Hf3ZrO8 (P-42m), (001) biaxial strain, ε = -1.2% | r2SCAN | volume: 10.8 Å³/atom